Calculated properties

c-diindium trioxide, complex of a fluorine dopant on an oxygen site and a zinc dopant on an indium site, charge +1, spin 1/2, on the In site with 6 O at a mean 2.19 Å, about C1 symmetry, nucleus: In with 6 O at 2.12 to 2.26 Å, 3.86 Å from the atom with the most spin
functional: HSE06
remark: the isotropic part lacks core polarization
isotropic ¹¹⁵In hyperfine coupling a: -63.6 MHz
axial ¹¹⁵In hyperfine coupling b (A∥ = a + 2b): -0.84 MHz

copper (Cu) (Fm-3m, no. 225), randomly distributed substitutional Ar on Cu sites, 5.8 defects per 100 lattice sites
functional: PBEsol
remark: the lattice partly rebuilt itself on relaxing; a cell changed shape, which a film might not allow
root-mean-square displacement of the atoms from their lattice sites: 1.14 Å
largest principal strain against the perfect crystal at equal volume (in any cell, uncertain by up to 2 points): 12.1 %

3C-SiC (F-43m), P on Si's site next to interstitial H, 3C polytype, charge 0, C3v symmetry, local vibrational mode: the 2nd highest of 4 found about its light atoms
functional: r2SCAN
remark: the defect has a further local mode, which wasn't calculated
share of the mode's kinetic energy (on the defect's H): 0.91
angle of the motion from a ⟨111⟩ direction (for the defect's H): 2 degrees

Si dangling-bond defect of the Si_2O≡Si type near the interface of HfO2 on Si(001), 0.4 Å into the Si from interface 1, the upper (001) face of Si against HfO2, total charge 0, reaction: Si• + NH3 → Si-NH2 + H
functional: r2SCAN + harmonic transition-state theory
remark: one path at one site in one model; the bonds that change differ from those named; the released atom ends up bonded, not free; the products have a lower arrangement; only H's modes are counted; no tunnelling; not checked against measurements
kinetic isotope effect on the reverse rate, hydrogen over deuterium (at 125 °C): 2.1
kinetic isotope effect on the reverse rate, hydrogen over deuterium (at 400 °C): 1.7

reaction CoCp(CO)2* → CoCp(CO)* + CO* on Si-terminated CoSi2(111) precovered with 2.0 (Cp) per nm², lateral cell area: 1.49 nm²
functional: harmonic transition-state theory on RPBE//rev-vdW-DF2
remark: the layer rearranges into a higher form than its reference, and a lower one may exist; the search may have missed a lower arrangement of the layer; may be too fast, as any rise to the separated fragments isn't counted
log10 of the reaction probability per collision from the gas (300 °C, if the layer doesn't block it): -14.7

amorphous In-Ga-Zn oxide (In:Ga:Zn = 3:2:1), In atom (bonded to 6 O; 3.65 Å from the defect) at an O vacancy holding one H (charge +1; as H on metal; the missing O was bonded to 1 In, 1 Ga and 1 Zn; nearest metals Ga at 1.7 Å, In at 2.0 Å, Zn at 3.2 Å, Ga at 3.2 Å and In at 3.7 Å)
functional: r2SCAN
remark: such values missed their lab check, which had only other elements; a learned potential made the glass; includes a lasting rearrangement of the glass
quadrupole coupling C_Q of ¹¹⁵In: 148 MHz
field-gradient asymmetry η: 0.73

zinc-blende ZnS (F-43m), Cr on Zn's site, net spin 4 μB at charge 0 and 5 μB at charge -1
functional: DD-r2SCAN
mass-weighted displacement ΔQ between the charge states (0/-1): 2.17 amu^½ Å
largest displacement of an atom between the charge states (0/-1): 0.09 Å

alpha-cristobalite SiO2 (101) surface carrying 4.9 × 10¹⁴ single silanols/cm², band of the Si-O stretch of OH bonded to Si (mixed with the motion of the slab's own bonds; bend of OH bonded to Si; the higher in wavenumber of 2 such; 6 modes per cell) at the reacting site after the step Hf-O-H* + ZrCl4 → Hf-O-ZrCl3* + HCl (earlier: HfCl4 binds at O-H and loses Cl as HCl, then H2O replaces the grafted group's Cl with OH, releasing HCl (three times)), A_cell = 1.6 nm²
functional: rev-vdW-DF2
remark: the product may have lower forms
mean length of the stretching bonds: 1.632 Å

wurtzite GaN (P63mc), Be on Ga's site next to a vacancy of N, charge 0, C3v symmetry, local vibrational mode: the highest of 3, 2-fold degenerate
functional: RPBE at r2SCAN's lattice
remark: may lie within the host's longitudinal optical band
harmonic wavenumber: 809 cm-1

Ga2O3 in the amorphous state, O atom (bonded to 4 Ga; 3.70 Å from the defect) at an O vacancy (charge +2; the missing O was bonded to 3 Ga; nearest metals Ga at 1.9 Å, Ga at 2.4 Å, Ga at 2.7 Å, Ga at 3.0 Å and Ga at 3.2 Å)
functional: r2SCAN
remark: not checked against measurements; a learned potential made the glass; without the cell's charged background, about 0.2 eV higher per unit of positive charge; with the core hole its sign may differ
initial-state O 1s binding-energy shift (relative to its element's mean in the defect-free film): 0.13 eV
initial-state O 1s binding-energy shift (relative to the same atom without the defect): 0.09 eV

interstitial O near the interface of Al2O3 on As-terminated In0.5Ga0.5As(001), 0.2 Å into the In0.5Ga0.5As from interface 1, the upper As-terminated (001) face of In0.5Ga0.5As against Al2O3, bonded to 1 Al + 1 As at charge +2, bonded to 1 Al + 1 As at charge 0
functional: r2SCAN
remark: one site in one model; one charge is only metastable; includes a wider rearrangement of the stack; the same calculation in HSE06 missed its lab check
transition level above valence band of In0.5Ga0.5As (+2/+1): -0.27 eV
transition level above valence band of In0.5Ga0.5As (+2/0): -0.31 eV
transition level above valence band of In0.5Ga0.5As (+1/0): -0.35 eV

Si(100)-(2×1), with one Cl on each dimer atom, C atom (bonded to 3 H and Al; one of 2 alike) of intact adsorbed AlHMe2, coverage 0.85 per nm²
functional: r2SCAN ΔSCF on r2SCAN+rVV10 geometries
remark: its lab check passed, but had no case like this; at best metastable, as a reacted form is lower
core-level C 1s binding energy (from the vacuum level of the adsorbate-free surface, calibrated to one measured line): 288.11 eV